{"compound": "monoclinic Ga5AlN3Sb3", "space_group": "Pm", "method": "PBE", "density of states within about 0.4 eV of the Fermi level [states/eV per atom]": 0.134}
{"compound": "tetragonal Co10B4CTe", "space_group": "I422", "system": "(001) biaxial strain, ε∥ = -3%, ε⊥ = 0", "method": "PBE", "density of states within about 0.4 eV of the Fermi level [states/eV per atom]": 0.916, "spin polarisation near the Fermi level [%]": -13.24, "largest spin moment on one atom [μB]": 0.240, "mean in-plane stress, positive in tension [GPa]": -18.72}
{"compound": "monoclinic TaW3GeSi7", "space_group": "Cm", "system": "+1.5% [010] uniaxial strain", "method": "r2SCAN", "remark": "doubtful: the average over energy may be far from the value at the Fermi level itself, and can even change the other way", "density of states within about 0.4 eV of the Fermi level [states/eV per atom]": 0.195}
{"compound": "trigonal Ge2Au2Te5", "space_group": "P-3m1", "system": "P-3m1 chemical order, 0% hetero-pairs", "method": "rVV10", "density of states within about 0.4 eV of the Fermi level [states/eV per atom]": 0.539}
{"compound": "monoclinic CoNi2GeSi2", "space_group": "Pm", "method": "PBEsol", "density of states within about 0.4 eV of the Fermi level [states/eV per atom]": 0.270}
{"compound": "trigonal NbSiC2", "space_group": "P3m1", "method": "PBE", "density of states within about 0.4 eV of the Fermi level [states/eV per atom]": 0.245}
{"compound": "monoclinic HfZr5N6", "space_group": "C2/m", "system": "+0.5% [010] uniaxial strain", "method": "PBEsol", "density of states within about 0.4 eV of the Fermi level [states/eV per atom]": 0.319, "energy relative to the unstrained cell [meV/atom]": 0.293, "uniaxial stress, positive in tension [GPa]": 1.816}
{"compound": "hexagonal Mg2Pt", "space_group": "P6222", "system": "(10-10) plane strained biaxially by -1%", "method": "WC", "density of states within about 0.4 eV of the Fermi level [states/eV per atom]": 0.332}